Simulation summary

At the PBEsol ΔSCF on r2SCAN+rVV10 geometries level, a surface Ti atom (bonded to 12 Ti, and to W of the adsorbate; 0.6 Å below the adsorbate-free surface's top heavy atom) beside the adsorbed product of the step WCl5 → WCl4* + Cl* on clean Ti(0001) (surface coverage 0.84 nm⁻²) (remark: its lab check passed, but had no case like this; the product may have lower forms) shows a core-level Ti 2p3/2 binding energy (from the Fermi level, calibrated to one measured line) of 453.09 eV and a core-level Ti 2p3/2 binding-energy shift (relative to the substrate's own line) of -0.64 eV.
At the level of a mean-field microkinetic model on r2SCAN+rVV10//rev-vdW-DF2 (worse than guessing on published processes), the thermal ALD recipe for Mo3Si on silicon-terminated Mo3Si(110) with Mo(N(CH3)2)4 dosed before Si3H8 (doses: 10 Pa for 2 s then 100 Pa for 10 s, with 5 s purges) (remark: this model missed its lab check; growth from the precursor alone may be false; the model has no sink for the precursor's carbon, so any that stays limits growth; saturation is unsure, as dense layers rebuild the surface; self-limited growth, off the film's composition, with solid C favoured; the precursor alone deposits more if its residues can form a compound; not yet steady; growth that counts as self-limited may still rise with the dose) shows a net Mo growth per cycle (300 °C) of 0.25 atoms/nm² and a net Si growth per cycle (300 °C) of 0.50 atoms/nm².
According to HSE06-D3(BJ)//r2SCAN+rVV10, the etch step CF3I(g) → CF3 (on 1 Ga) + I (on 1 Ga), where the CF3 is held only through its F, with no bond from its C to the surface (CF3I breaking its C-I bond) on clean GaN(10-10) (0.99 nm² surface cell) has a calculated gap of the thin slab with its surface states (before the step) of 2.82 eV, a highest occupied level of the slab (before the step, relative to vacuum) of -6.30 eV, a lowest unoccupied level of the slab (before the step, relative to vacuum) of -3.49 eV and a calculated gap of the thin slab with its surface states (at the transition state) of 1.58 eV.
At the r²SCAN level, an O atom (bonded to 4 In; 2.60 Å from the defect) at an O vacancy holding one H (charge +1; as H on metal; the missing O was bonded to 4 In; nearest metals In at 2.1 Å, In at 2.1 Å, In at 2.5 Å, In at 2.9 Å and Zn at 3.7 Å) in a-InGaZnO (In:Ga:Zn = 10:1:1) (remark: not checked against measurements; a learned potential made the glass; without the cell's charged background, about 0.2 eV higher per unit of positive charge; with the core hole its sign may differ) shows an initial-state O 1s binding-energy shift (relative to its element's mean in the defect-free film) of 0.33 eV and an initial-state O 1s binding-energy shift (relative to the same atom without the defect) of 0.23 eV.